Computed values

amorphous La2O3, interstitial H, mean over sites, Fermi level at the valence band's top, against H2 molecules by r2SCAN meta-GGA (remark: the same calculation in HSE06 failed its lab check; a learned potential made the glass) => formation energy (charge +1) -2.44 eV, formation energy (charge 0) 0.96 eV, formation energy (charge -1) 2.48 eV